boundary diffusion of Cl in hcp Ru along the (11-22)[1-100] symmetric tilt boundary
functional: RPBE
remark: the same calculation in r2SCAN missed its lab check
ΔE_seg (reference: most stable solute site in bulk Ru, negative = segregation favored): -0.81 eV

C diffusion along the coincidence interface of Ru(0001) with N-terminated WC-type TaN(0001), 16:13 heterointerface supercell, azimuthal angle 13.9°, misfit strain of 2.2% and 2.2% accommodated in TaN
functional: DFT-PBEsol
remark: the same calculation in r2SCAN missed its lab check; an idealized interface
ΔE_seg (reference: most stable solute site in bulk Ru, negative = segregation favored): -0.60 eV